* InAlP2 (space group P-4m2) in which Cd replaces 6.25% of the In atoms (6.8×10²⁰ cm⁻³), ordered alloy, neutral dopants in a periodic supercell, undoped r2SCAN lattice parameters, -42m site symmetry: r2SCAN (remark: not checked against measurements) average first-shell distance around cadmium 2.545 angstrom, Cd off-centering distance 0.00 angstrom, mean bond distance between the atom to be replaced and its first neighbours in the perfect host crystal 2.538 angstrom
* short-circuited SrRuO3/PbTiO3/SrRuO3 (001) capacitor with a tetragonal P4mm film and RuO2-terminated electrodes, PbO-terminated film of 17 cation planes between cubic perovskite SrRuO3 electrodes strained to fit it, abrupt single-domain, a full Ca layer substituting the film's top terminal cations, P pointing toward the bottom electrode: TASK on r2SCAN+rVV10 geometries (remark: not checked against measurements; sensitive to spin; a band edge is near the Fermi level in r2SCAN+rVV10, so carriers may spill into the film; a band edge is near the Fermi level in r2SCAN+rVV10, so carriers may spill into the film in the reference capacitor) change in the top electron barrier on going from the stoichiometric to the off-stoichiometric interface 0.17 eV
* the reaction Hf(HN(CH3)2)(N(CH3)2)2N* → Hf(N(CH3)2)2N* + HN(CH3)2* on Hf/N-terminated HfN(100): rev-vdW-DF2 (remark: this method missed its lab check; no saddle, and the path may rise further) forward barrier on the proposed reaction coordinate, measured from the adsorbed reactant 0.98 eV
* AlI3* → AlI2* + I* on Al/Co-terminated CoAl(110) with 3.3 I/nm² preadsorbed, lateral cell area: 0.91 nm²: rev-vdW-DF2 breaking Al-I bond distance at the TS 3.74 angstrom, magnitude of the TS imaginary frequency with the slab atoms held fixed 20 cm^-1, transition-state net Bader charge of the adsorbate 0.04 e, ΔZPE‡ (forward) -0.01 eV
* In-Ga-Zn oxide (amorphous, 3:1:1 metal atomic ratio), O atom (bonded to 3 In and 1 Ga; to 3 In without the defect; 3.43 Å from the defect) at interstitial H (charge -1; as a hydroxyl; nearest metals Zn at 2.4 Å, Zn at 2.7 Å, In at 2.7 Å, In at 2.9 Å and In at 2.9 Å): r2SCAN (remark: not checked against measurements; a learned potential made the glass; metals trap two of the electrons, and in HSE06 such forms are almost never as stable as charge +1; includes a lasting rearrangement of the glass; without the cell's charged background, about 0.2 eV higher per unit of positive charge; with the core hole its sign may differ) O 1s binding energy shift in the initial-state approximation, relative to the O mean in the pristine film 0.37 eV, initial-state contribution to the O 1s binding energy shift, referenced to the same atom with no defect present 0.14 eV
* the third transition state in the aqueous cleavage of the Ge-N bond of GeF3-NH2 (a cluster model of the oxidised surface of a nitride of Ge) by H2O2 (keeping its O-O bond), 3 further explicit waters, etchant at 1 mol/L, associative path; at this point: H transfer: ωB97M-V/SMD//B3LYP-D4 Ge(central)–N(leaving) Wiberg index 0.73, IAO charge on the central Ge atom 1.84 e, IAO charge on the leaving N -0.89 e
* reaction in which the F⁻ anion splits the Si–O bond of SiF3–OTi(OH)3 (a cluster model of titanium silicate) in water, 3 extra explicit H2O, [etchant] = 1 M, associative pathway: r2SCAN-D4/SMD//B3LYP-D4 (remark: this method missed its lab check; the change with temperature is unreliable; the metal has fewer neighbors than in many solids, so may react far more easily than its film; the metal may hold too few waters; forms with a further bridge, which can be much lower, were left out) log10(k_Eyring/s⁻¹) per bond at 80 °C with 1 mol/L etchant 5.1
* one adsorbed rhodium atom at a step with a triangular microfacet (B type) on the (111) surface of silver: transition-state theory on RPBE with r2SCAN+rVV10's prefactor (remark: the same calculation in r2SCAN+rVV10 missed its lab check on barriers; the adatom is metastable, as it's lower once it enters or rearranges the surface; the prefactor is assumed, and may be tenfold off; only a scale, as the barrier is under 3 kT) step-down rate per path via exchange with a step-edge atom at 25 °C 1.7e+12 s⁻¹, step-down rate per path via exchange with a step-edge atom at 100 °C 1.8e+12 s⁻¹, step-down rate per path via exchange with a step-edge atom at 250 °C 1.9e+12 s⁻¹, step-down rate per path via exchange with a step-edge atom at 400 °C 1.9e+12 s⁻¹
* Si(100)-(2×1) with every dimer capped by one OH and one H, the OH groups aligned on one side of the row, Cl atom (bonded to Sn; Cl-Sn 2.33 Å; one of 3 alike) of intact adsorbed SnCl4, θ = 0.85 nm⁻²: HSE06 ΔSCF on r2SCAN+rVV10 geometries (remark: its lab check passed, but had no case like this; the surface is metastable, as it has a lower form; at best metastable, as a reacted form is lower; less sure, as electrons probably drifted into a level that the hole pulls down) Cl 2p3/2 core-level binding energy (CLBE, from the surface's pre-adsorption vacuum level, aligned to one measured peak) 203.94 eV
* wurtzite GaN (space group P63mc), Cd on Ga's site next to S on N's site, charge +1, spin 1/2, about C1 symmetry, nucleus: Ga with 4 N at 1.94 Å, 1.94 Å from the atom with the most spin: HSE06 ⁶⁹Ga quadrupolar coupling constant C_Q 10.4 MHz, EFG asymmetry (V_xx − V_yy)/V_zz 0.54, integrated spin magnetization in the atom's Voronoi volume -0.006 electrons, spin-up minus spin-down s occupation in the atom's PAW sphere -0.005 electrons, spin-up minus spin-down p occupation in the atom's PAW sphere -0.008 electrons, d-orbital spin population in the atom's PAW sphere 0.009 electrons
* bilayer of GaSe-type GaInSe2 (Se-In-Ga-Se from the bottom) on SnSe2 sliding from AbC AccA to AbC BaaB stacking, stacking listed bottom to top, anions in uppercase, layers strained to a common in-plane lattice constant: LDA (remark: not checked against measurements) τ_max out of AbC AccA stacking 411 MPa
* (110) face of hydroxylated rutile SnO2 (terminal OH: 4.7 nm⁻², bridging OH: 4.7 nm⁻²) with 9.3 OH nm⁻² replaced by Br, A = 1.29 nm² per surface cell: RPBE//r2SCAN+rVV10 (remark: sensitive to the slab's thickness) shift of the vacuum level from the unmodified surface, relative to the potential deep in the slab 0.29 eV